DFT results

With r2SCAN, we obtain for an O atom (bonded to 2 In and 1 Ga; 2.80 Å from the defect) at interstitial H (charge +1; as a hydroxyl; nearest metals Zn at 2.4 Å, In at 2.6 Å, Zn at 2.6 Å, Zn at 2.8 Å and In at 2.9 Å) in low-density amorphous structure of InGaZnO4 at 5.24 grams per cubic centimetre (remark: such values missed their lab check; a learned potential made the glass) an electric quadrupole coupling constant C_Q of the O-17 nucleus of 5.54 MHz and an electric-field-gradient (EFG) asymmetry η of 0.44.